DFT results

Within r²SCAN shifted to the HSE06 gap, RbPb [I41/acd] is found to have a long-wavelength index of refraction of 3.47, an ε_∞ of 12.1, a 589 nm refractive index of 3.80, a birefringence Δn at long wavelengths of 0.041, a double refraction for 589 nm light of 0.226 and a direct optical absorption onset E_onset at 1 μm⁻¹ of 1.17 eV.